Computed values

With r²SCAN, we obtain for Pb2 Sn1 Sr1 Te4 (P4/mmm) (+0.75% shear strain between [110] and [001]) a hole mass (harmonic mean over directions) of 0.174 m_e, an energy relative to the unstrained cell of 0.082 meV/atom and a shear stress of 0.098 GPa.